tetragonal Hg₂Zn₃S₄Se [#119], (100) face, 7.9 Å film | r2SCAN | EA 4.31 eV
trigonal BaMgBiH [#156], (112̄0) face, 12.0 Å film | MS-PBEl | EA 2.69 eV
Ba2Y2Ge2O [I4/mmm], (100) surface, 4.6 Å film | HISS | EA 1.74 eV
monoclinic Na₂Cu₂ZrS₄ [#12], (010) face, 7.4 Å film | AM05 | EA 3.23 eV
trigonal CoCl₃ [#162], sheet, 4 layers | rVV10 | EA 5.72 eV
monoclinic Hf₂N₂O [#11], (010) face, 3.4 Å film | r2SCAN | EA 2.52 eV
orthorhombic In₃Al₂Sb₅ [#44], (100) face, 9.0 Å film | HSEsol | EA 3.84 eV
monoclinic MgZn₃SSe₃ [#8], (010) face, 6.0 Å film | r2SCAN | EA 3.23 eV
orthorhombic Mg₂Cd₃STe₄ [#44], (100) face, 9.0 Å film | PBEsol | EA 3.74 eV
monoclinic La₂CrO₆ [#15], (001) face, 4.0 Å film | BEEF-vdW | EA 3.07 eV
orthorhombic CdSn₂S₃ [#44], sheet, 1 layer | r2SCAN+rVV10 (remark: doubtful: it relaxed to a cell whose proportions differ from the given one's by over 8%) | EA 3.26 eV
tetragonal LaBiO₂Te [#107], (100) face, 6.1 Å film | r2SCAN | EA 4.20 eV
orthorhombic KNa₂P [#59], (100) face, 19.6 Å film | TASK | EA 1.09 eV
orthorhombic Ag₃PSe₄ [#31], (100) face, 3.9 Å film | LDA | EA 4.44 eV
orthorhombic K₂TlCl₃ [#71], (001) face, 6.7 Å film | PBEsol | EA 1.30 eV
trigonal Cs₂KI₃ [#164], (112̄0) face, 10.5 Å film | PBEsol | EA 1.70 eV